Calculated properties

At the r2SCAN+U level, CaCoF6 (space group R-3) shows a maximum phonon frequency of 698 cm-1, a zone-center wavenumber ν$_{LO}$ of the highest longitudinal mode of 698 cm-1, an average phonon frequency of 311 cm-1, a Θ$_D$ from the first moment of the phonon DOS of 598 K, a largest gap in the phonon spectrum of 92 cm-1 and a zero-point energy of 57.9 meV per atom.

According to PBEsol+SOC, Ca2 Ni1 Pt2 (space group Immm) has an a-axis plasma energy of 3.3 eV, a ħω_p,b of 3.3 eV and a Drude plasma energy ħω_p in the c direction of 2.4 eV.

At the r2SCAN+rVV10 level, CsDyZnSe3 (space group Cmcm) (at 300 K) shows a median speed of heat-carrying phonons along the lowest-κ direction of 1.1 km s⁻¹ and a median lifetime of heat-carrying phonons along the direction of lowest thermal conductivity of 16 ps.

At the r2SCAN meta-GGA level, Cu1 O2 Rb1 (space group Cmcm) (temperature: 600 K) shows a lattice contribution to the thermal conductivity along a within one grain of size 100 nm of 0.55 W m-1 K-1, a lattice thermal conductivity κ$_L$ of an individual 100 nm crystallite along the b axis of 0.94 W m-1 K-1 and a lattice thermal conductivity along the c axis within a single 100 nm grain of 5.6 W m-1 K-1.

At the r2SCAN+rVV10 level, F1 H6 Na1 O6 Te1 (space group R3) (temperature: 300 K) shows a lattice contribution to the thermal conductivity along a within one grain of size 100 nm of 1.8 W m-1 K-1, a lattice thermal conductivity κ$_L$ of an individual 100 nm crystallite along the b axis of 1.8 W m-1 K-1 and a lattice thermal conductivity along the c axis within a single 100 nm grain of 2.3 W m-1 K-1.

According to r2SCAN+U, Nb1 O4 V1 (space group P2/c) (temperature: 600 K) has a lattice contribution to the thermal conductivity along a within one grain of size 100 nm of 4.2 W m-1 K-1, a lattice thermal conductivity κ$_L$ of an individual 100 nm crystallite along the b axis of 3.3 W m-1 K-1 and a lattice thermal conductivity along the c axis within a single 100 nm grain of 5.4 W m-1 K-1.

According to r2SCAN+SOC, conduction electrons in Ba2 O6 Sb1 Tl1 (space group Fm$\bar{3}$m) (remark: The undoped crystal's own electrons and holes change the coefficient by 10 μV/K or more up to 10¹⁹ per cm³ at 600 K and up to 10¹⁹ at 900 K, and the second set's often at heavier doping and lower temperature too. Those values hang on the gap, and on giving electrons and holes the same relaxation time. r2SCAN usually makes a gap too narrow. HSE06 gives these bands a gap of 1.10 eV) has a largest ratio of power factor to scattering time at 900 K with a thermopower of at least 100 μV/K in magnitude of 6.0 ×10¹⁰ W/(m K² s).

According to r2SCAN+U and HSE06, defect antifluorite Li$_6$CoO$_4$ has a highest polar LO phonon frequency of 747 cm-1.

According to r2SCAN+rVV10, B1 O3 Sb1 (space group P2$_1$/c) (temperature: 300 K) has a lattice contribution to the thermal conductivity along a within one grain of size 100 nm of 2.1 W m-1 K-1, a lattice thermal conductivity κ$_L$ of an individual 100 nm crystallite along the b axis of 1.4 W m-1 K-1 and a lattice thermal conductivity along the c axis within a single 100 nm grain of 1.7 W m-1 K-1.

According to r2SCAN+rVV10, Al1 Se3 Y1 (space group Pm) (temperature: 600 K) has a median v$_g$ of heat-carrying phonons along the κ$_{max}$ direction of 1.4 km s⁻¹ and a median heat-carrier lifetime in the most thermally conductive direction of 2.2 ps.

According to HSE06+SOC, electrons in BiF3 (space group Pnma) has a (S²σ/τ)_max at T = 300 K of 16 ×10¹⁰ W/(m K² s), a (S²σ/τ)_max at T = 600 K of 28 ×10¹⁰ W/(m K² s) and a (S²σ/τ)_max at T = 900 K of 33 ×10¹⁰ W/(m K² s).

According to r2SCAN meta-GGA, pyrite-type nickel diarsenide has a shortest Ni–As distance of 2.39 Å.